Computed values

We ran r2SCAN meta-GGA on Ge incorporated on the P sublattice (Ge_P) in cubic ordered In0.25Al0.75P [No. 215] (ordered phase of the alloy) (remark: this charge state isn't settled) and found that its distance from the Ge atom to its nearest neighbour, Al (charge +1) is 2.46 Å and its displacement of the Ge atom from the lattice site (charge +1) is 0.23 Å.